First-principles data

Calculations on the aqueous cleavage of the Si-O bond of SiF3-OAs(OH)2 (a cluster model of arsenic-doped oxide) by HF with H3O⁺ (3 further explicit waters, etchant at 1 mol/L, its parts already together, an alternative to the lowest path found, associative path) with r²SCAN-D4/SMD//B3LYP-D4 (remark: this method missed its lab check) yield a ΔG‡ at 25 °C (maximum rise in G from the reactants or any prior minimum) of 27.9 kJ/mol. With r²SCAN+rVV10, we obtain for the reaction O-H* + Ge2H6 → O-GeH3* + GeH4 on dried amorphous SiO2, with strained, exposed Si and 1.4 free OH per nm² (1.45 nm² cell) (remark: one patch of a glass that a learned potential made; the slab has a lower form) a Ge–O bond length of the newly formed bond in the product of 1.78 Å. Calculations on interstitial Fe in α-Al2O3 (R-3c) (charge +1, spin 3/2, about Ci symmetry, nucleus: Al with 6 O at 1.84 to 2.03 Å and 1 Fe at 2.19 Å, 2.19 Å from the atom with the most spin, mean of 2 alike) with DFT-HSE06 (remark: the isotropic part lacks core polarization) yield a ²⁷Al isotropic hyperfine coupling constant of -22.6 MHz and a ²⁷Al dipolar hyperfine coupling b (A∥ = a_iso + 2b) of 0.84 MHz. With PBEsol ΔSCF on r²SCAN geometries, we obtain for Ir_{i} in monoclinic HfO2 (charge -1, atom: Ir with 4 O at 2.00 to 2.55 Å and 5 Hf at 2.59 to 2.80 Å, part of the defect) (remark: such values missed their lab check, which had only other elements; the frozen core may make Ir's shifts too large) an Ir 4f core-level shift with respect to Ir_Hf in the -1 charge state of -2.29 eV. Calculations on an O atom (bonded to 3 In and 1 Ga at 1.82 to 2.39 Å) in amorphous oxide of In and Ga in the atomic ratio 1:1 (defect-free, quenched sample 2) with HSE06 on r²SCAN geometries (remark: such values missed their lab check; a learned potential made the glass; the sign means little, as η is near 1) yield a ¹⁷O quadrupole coupling C_Q (eQV_zz/h) of -1.60 MHz. With RPBE//r²SCAN+rVV10, we obtain for the etch step (*Si)SiHCl2 + H2O(g) → *SiH + SiHCl2(OH)(g) (H2O breaking the last Si-Si back bond) on slab of Si(111) whose top-layer atoms are each capped with one H (1.15 nm² cell) (remark: not checked against measurements) a ΔE_ads prior to reaction (< 0 when bound) of 0.05 eV, a ΣE(isolated products) − ΣE(isolated reactants) of -1.03 eV, an energy change on forming the adsorbed products from the separated reactants of -0.82 eV and an energy required to desorb the volatile reaction product of -0.21 eV. With DFT-r2SCAN, we obtain for hydrogen interstitial defect in a-In-Zn-O, In/Zn = 1/5 (charge +1, as a hydroxyl whose O is bonded to Zn at 2.04 Å, Zn at 2.06 Å, In at 2.47 Å, with the next O 1.72 Å from H) (remark: a learned potential made the glass; this method's wavenumbers just missed their lab check) an O-H stretching frequency in the harmonic approximation of 3219 1/cm, an O–H distance of 0.989 Å and a Bader charge on H of 0.59 e. With r²SCAN+rVV10, we obtain for the reaction HfCp(NMe2)3 → C11H22HfN3* + H* (by C-H scission; HfCp(NMe2)3 = (cyclopentadienyl)tris(dimethylamido)hafnium) at a full inhibitor layer of CF3COOH (bound by CF3COOH → C2O2F3* + ½ H2; 6.3 per nm²), less one molecule per cell, on bare Ru(0001) (1.57 nm² cell) (remark: not checked against measurements) a transition-state energy relative to the separated reactants of 0.47 eV and an inhibitor-induced shift in transition-state energy (inhibited minus uninhibited surface, each at its best site) of 3.52 eV.